Computed values

| Compound | Symmetry | Case | Method | Remark | Result |
|---|---|---|---|---|---|
| Ca1 Fr2 I6 Zn1 | #164 | - | HLE16 | doubtful | CBM effective mass 0.93 m_0 |
| Pt2CuGa | Cmmm | - | r2SCAN meta-GGA | - | compression modulus 211 GPa |
| chalcopyrite beryllium silicon nitride | #122 | under an applied pressure of 10 GPa | HSE06 hybrid DFT | - | calculated direct band gap 4.895 eV |
| Cu2AlBSe4 | I-4 | +1.5% uniaxial strain along [001] | r2SCAN meta-GGA | without LO-TO splitting | top zone-centre optical mode 536 cm^-1 |
| Al2 As3 In2 P1 | #115 | under biaxial strain of +2% in the (110) plane | r2SCAN+D4 | - | mean atomic volume 25.1 Å³ per atom |
| Al1 B1 N1 P1 | #25 | - | r2SCAN meta-GGA | - | a-axis length 2.767 Å; b 3.361 Å; c 4.797 Å; density ρ 3.081 g cm⁻³; ⟨d_NN⟩ 1.792 Å; distance from aluminum to the closest atom in its first coordination shell 1.910 Å |
| CoNi3Te8 | R-3 | - | r2SCAN meta-GGA | - | electronic DOS in a window of about ±0.4 eV centered on the Fermi energy 0.597 states/eV per atom; mixing enthalpy with respect to Pa-3 NiTe2 and Pa-3 CoTe2 -2.310 meV/atom |
| S1 Se5 Ti3 | #157 | - | rVV10 | - | electronic DOS in a window of about ±0.4 eV centered on the Fermi energy 0.395 states/eV per atom; polycrystalline shear modulus in the Voigt-Reuss-Hill approximation 23.98 GPa; E_VRH 59.61 GPa; ω_max(Γ) of the simulation cell 314.8 cm^-1; mixing enthalpy with respect to P-3m1 TiSe2 and P-3m1 TiS2 0.321 meV/atom; Poisson's ratio (Hill) 0.243 |
| Cl2 Fr1 K1 | #166 | - | r2SCAN meta-GGA | - | a-axis length 4.700 Å; c 23.75 Å; density ρ 3.650 g cm⁻³; ⟨d_NN⟩ 3.286 Å; average nearest-neighbor distance around Cl (CN = 6) 3.366 Å |
| Al1 Li1 Pd1 Ti1 | #216 | - | SCAN | - | formation energy -0.71 eV atom⁻¹ |
| AlNbPt2 | P4/mmm | - | r2SCAN-L | - | formation energy -0.79 eV atom⁻¹ |
| Ag3 Fe3 O4 | #166 | - | DFT (PBEsol) | not the ground state | mean atomic volume 14.2 Å³ per atom |